MnPt2Zn in Pmmm by r²SCAN -> magnetic moment 0.00 μB/atom
Y8CoAl3 in P6_3mc by r²SCAN -> magnetic moment 0.00 μB/atom
InTiVCl6 in C2/c by r2SCAN+U+rVV10 -> magnetic moment 0.00 μB/atom
MnSeS in C2/m by r2SCAN+rVV10 -> magnetic moment 1.00 μB/atom
CrH2Cl6 in C2/c by r2SCAN+U+rVV10 -> magnetic moment 0.22 μB/atom
Mn5Fe5Si6 in Amm2 by r²SCAN -> magnetic moment 1.52 μB/atom
Ti2Ir5AlB2 in P4/mbm by r²SCAN -> magnetic moment 0.00 μB/atom
PbNb(PO4)2 in C2/m by r²SCAN -> magnetic moment 0.00 μB/atom